- WAlO4 [Cmmm]: vdW-DF2 (remark: without LO-TO splitting) ω_max(Γ) 820 cm^-1
- MgZnSi [P-62m]: PBEsol (remark: without LO-TO splitting) ω_max(Γ) 269 cm^-1